{"compound": "monoclinic Mo2Cr3C2", "space_group": "#12", "method": "MS-PBEl", "remark": "doubtful: it includes the strain energy of another functional's geometry", "enthalpy of formation [eV/atom]": 0.04}
{"compound": "tetragonal ScMn2Al5", "space_group": "#139", "method": "DFT-LDA", "remark": "doubtful: it includes the strain energy of another functional's geometry", "enthalpy of formation [eV/atom]": -0.29}
{"compound": "orthorhombic NTe", "space_group": "#63", "system": "starting from the Cmcm structure", "method": "MACE-MPA-0 (machine-learned potential)", "remark": "doubtful: it includes the strain energy of another functional's geometry", "enthalpy of formation [eV/atom]": 0.86}
{"compound": "monoclinic FeV2TeSe5", "space_group": "#8", "method": "DFT-LDA", "remark": "doubtful: it includes the strain energy of another functional's geometry", "enthalpy of formation [eV/atom]": -0.40}
{"compound": "KMnOSe", "space_group": "P4/nmm", "method": "GGA-PBEsol", "remark": "not the ground state", "enthalpy of formation [eV/atom]": -0.69}
{"compound": "Sr2PtCoSi2", "space_group": "P-4m2", "method": "GGA-PBEsol", "enthalpy of formation [eV/atom]": -0.64}
{"compound": "orthorhombic Sr4InSi3", "space_group": "#25", "method": "GGA-PBEsol", "enthalpy of formation [eV/atom]": -0.47}
{"compound": "Ir7Al", "space_group": "Fm-3m", "method": "GGA-PBEsol", "enthalpy of formation [eV/atom]": -0.22}
{"compound": "orthorhombic NiPt3Te4", "space_group": "#69", "method": "AM05", "remark": "doubtful: it includes the strain energy of another functional's geometry", "enthalpy of formation [eV/atom]": 0.13}
{"compound": "Mg2CuAlSe4", "space_group": "I-42m", "method": "DFT-LDA", "enthalpy of formation [eV/atom]": -0.91}
{"compound": "monoclinic PdPtOCl2", "space_group": "#15", "method": "GGA-PBEsol", "enthalpy of formation [eV/atom]": -0.38}
{"compound": "hexagonal W2MoCrN4", "space_group": "#174", "method": "PET-OMat-S (machine-learned potential)", "enthalpy of formation [eV/atom]": -0.37}
{"compound": "tetragonal BaLa2MgS5", "space_group": "#140", "method": "GGA-PBEsol", "enthalpy of formation [eV/atom]": -2.05}
{"compound": "CGe8Si3", "space_group": "P3m1", "method": "MACE-MPA-0 (machine-learned potential)", "enthalpy of formation [eV/atom]": 0.22}
{"compound": "hexagonal ScAuGa", "space_group": "#187", "method": "r²SCAN", "enthalpy of formation [eV/atom]": -0.80}
{"compound": "monoclinic SnGePb4", "space_group": "#8", "method": "GGA-PBEsol", "enthalpy of formation [eV/atom]": 0.24}
{"compound": "CaNaAuGeS4", "space_group": "C2", "method": "AM05", "remark": "doubtful: it includes the strain energy of another functional's geometry", "enthalpy of formation [eV/atom]": -0.84}
{"compound": "trigonal WZrS2Se2", "space_group": "#156", "method": "r2SCAN+rVV10", "enthalpy of formation [eV/atom]": -1.04}
{"compound": "Pb2Si2CGe3", "space_group": "Cmm2", "method": "r2SCAN+rVV10", "remark": "doubtful: it includes the strain energy of another functional's geometry", "enthalpy of formation [eV/atom]": 0.45}
{"compound": "hexagonal FeAl6Ge2", "space_group": "#189", "method": "MACE-MPA-0 (machine-learned potential)", "enthalpy of formation [eV/atom]": -0.09}
{"compound": "tetragonal Fe3GaCd2", "space_group": "#123", "method": "HSE", "remark": "doubtful: it includes the strain energy of another functional's geometry", "enthalpy of formation [eV/atom]": 0.18}
{"compound": "rhombohedral Mg2ZrSnO6", "space_group": "#146", "method": "MACE-MPA-0 (machine-learned potential)", "enthalpy of formation [eV/atom]": -2.71}
{"compound": "tetragonal SrAgO2", "space_group": "#123", "method": "LAK", "enthalpy of formation [eV/atom]": -1.74}
{"compound": "monoclinic MgCd2Sc6Ga3", "space_group": "#12", "method": "HSE", "enthalpy of formation [eV/atom]": -0.45}